Calculated properties

r²SCAN+rVV10 gives Bi4Cu2Te [R-3m] a magnetic moment of 0.0 μ_B/atom.
r2SCAN gives VCuLi2O4 (230) [Pmn21] a surface energy σ of 0.5 J/m2.